Simulation summary

compound; symmetry; method; V/N [A^3/atom]
K2UTe2Se; C2/m; r2SCAN+rVV10; 34.8